## Cr4V3(11-20) slab [R3m], 6.1 Å thin film
HISS results
remark: doubtful: it includes the strain energy of another functional's geometry
surface energy per unit area: 3.6 J m-2

## GaNi2S3(010) slab [Cc], 5.4 Å thin film
r2SCAN results
surface energy per unit area: 0.7 J m-2

## BaAu2SnSb [I-4m2], (100) surface, 9.4 Å film
r2SCAN results
surface energy per unit area: 0.6 J m-2

## Al2CuAg3(110) slab [P4mm], 6.4 Å thin film
HSEsol results
remark: doubtful: it includes the strain energy of another functional's geometry
surface energy per unit area: 1.2 J m-2